## substitutional In on the W site in amorphous WN, mean over sites
PBEsol on r²SCAN geometries results
remark: not checked against measurements; a learned potential made the glass; only 1 site gave a value; sites were chosen for an easy hop of the host's atom
solute–vacancy binding energy for an adjacent W vacancy (positive = attraction): 0.65 eV
vacancy-assisted diffusion activation energy measured from the W self-diffusion value (difference of migration barriers, less the binding to the vacancy): -1.99 eV

## substitutional Sn on the W site in amorphous W4N, mean over sites
RPBE on r²SCAN geometries results
remark: not checked against measurements; a learned potential made the glass; only 2 sites gave a value; sites were chosen for an easy hop of the host's atom
solute–vacancy binding energy for an adjacent W vacancy (positive = attraction): 0.88 eV

## substitutional Pt on the W site in amorphous W2N, mean over sites
PBEsol on r²SCAN geometries results
remark: not checked against measurements; a learned potential made the glass; some hops differ from the host atom's; sites were chosen for an easy hop of the host's atom
solute–vacancy binding energy for an adjacent W vacancy (positive = attraction): 0.09 eV

## Cu on W's site in amorphous W2C, mean over sites
PBEsol on r²SCAN geometries results
remark: not checked against measurements; a learned potential made the glass; only 2 sites gave a value; sites were chosen for an easy hop of the host's atom
solute–vacancy binding energy for an adjacent W vacancy (positive = attraction): -0.52 eV
vacancy-assisted diffusion activation energy measured from the W self-diffusion value (difference of migration barriers, less the binding to the vacancy): 0.17 eV

## substitutional Ir on the W site in amorphous W64B20N16, mean over sites
PBEsol on r²SCAN geometries results
remark: not checked against measurements; a learned potential made the glass; sites were chosen for an easy hop of the host's atom
solute–vacancy binding energy for an adjacent W vacancy (positive = attraction): 0.06 eV
vacancy exchange barrier with a neighboring W vacancy: 0.69 eV
vacancy-assisted diffusion activation energy measured from the W self-diffusion value (difference of migration barriers, less the binding to the vacancy): -0.11 eV

## substitutional Si on the W site in amorphous W2N, mean over sites
RPBE on r²SCAN geometries results
remark: not checked against measurements; a learned potential made the glass; some hops differ from the host atom's; sites were chosen for an easy hop of the host's atom
solute–vacancy binding energy for an adjacent W vacancy (positive = attraction): 0.00 eV

## Cu on W's site in amorphous Ru46W28N26, mean over sites
r2SCAN results
remark: not checked against measurements; a learned potential made the glass; only 2 sites gave a value; sites were chosen for an easy hop of the host's atom
solute–vacancy binding energy for an adjacent W vacancy (positive = attraction): -0.23 eV

## substitutional Al on the W site in amorphous W36Si14N50, mean over sites
RPBE on r²SCAN geometries results
remark: not checked against measurements; a learned potential made the glass; only 1 site gave a value; sites were chosen for an easy hop of the host's atom
solute–vacancy binding energy for an adjacent W vacancy (positive = attraction): 0.36 eV
vacancy-assisted diffusion activation energy measured from the W self-diffusion value (difference of migration barriers, less the binding to the vacancy): -0.89 eV

## Si on W's site in amorphous WSi2, mean over sites
RPBE on r²SCAN geometries results
remark: not checked against measurements; a learned potential made the glass; some hops differ from the host atom's; the glass settled further at some sites; sites were chosen for an easy hop of the host's atom
solute–vacancy binding energy for an adjacent W vacancy (positive = attraction): 0.63 eV
vacancy-assisted diffusion activation energy measured from the W self-diffusion value (difference of migration barriers, less the binding to the vacancy): -1.63 eV

## substitutional Sb on the W site in amorphous W2N, mean over sites
r2SCAN results
remark: not checked against measurements; a learned potential made the glass; sites were chosen for an easy hop of the host's atom
solute–vacancy binding energy for an adjacent W vacancy (positive = attraction): 0.70 eV

## substitutional Ir on the W site in amorphous Ta40W35Si25, mean over sites
RPBE on r²SCAN geometries results
remark: not checked against measurements; a learned potential made the glass; only 2 sites gave a value; sites were chosen for an easy hop of the host's atom
solute–vacancy binding energy for an adjacent W vacancy (positive = attraction): 0.18 eV
vacancy exchange barrier with a neighboring W vacancy: 1.22 eV
vacancy-assisted diffusion activation energy measured from the W self-diffusion value (difference of migration barriers, less the binding to the vacancy): -0.39 eV

## Au on W's site in amorphous W4N, mean over sites
RPBE on r²SCAN geometries results
remark: not checked against measurements; a learned potential made the glass; only 2 sites gave a value; sites were chosen for an easy hop of the host's atom
solute–vacancy binding energy for an adjacent W vacancy (positive = attraction): 0.47 eV
vacancy exchange barrier with a neighboring W vacancy: 0.44 eV
vacancy-assisted diffusion activation energy measured from the W self-diffusion value (difference of migration barriers, less the binding to the vacancy): -0.91 eV

## substitutional Ir on the W site in amorphous W4N, mean over sites
r2SCAN results
remark: not checked against measurements; a learned potential made the glass; sites were chosen for an easy hop of the host's atom
solute–vacancy binding energy for an adjacent W vacancy (positive = attraction): 0.11 eV
vacancy-assisted diffusion activation energy measured from the W self-diffusion value (difference of migration barriers, less the binding to the vacancy): 0.04 eV

## B on W's site in amorphous W2N, mean over sites
RPBE on r²SCAN geometries results
remark: not checked against measurements; a learned potential made the glass; some hops differ from the host atom's; only 1 site gave a value; sites were chosen for an easy hop of the host's atom
solute–vacancy binding energy for an adjacent W vacancy (positive = attraction): 0.10 eV
vacancy-assisted diffusion activation energy measured from the W self-diffusion value (difference of migration barriers, less the binding to the vacancy): -0.12 eV

## substitutional Ru on the W site in amorphous W36Si14N50, mean over sites
PBEsol on r²SCAN geometries results
remark: not checked against measurements; a learned potential made the glass; only 2 sites gave a value; sites were chosen for an easy hop of the host's atom
solute–vacancy binding energy for an adjacent W vacancy (positive = attraction): -0.25 eV

## substitutional P on the W site in amorphous W2N, mean over sites
RPBE on r²SCAN geometries results
remark: not checked against measurements; a learned potential made the glass; some hops differ from the host atom's; sites were chosen for an easy hop of the host's atom
solute–vacancy binding energy for an adjacent W vacancy (positive = attraction): 0.41 eV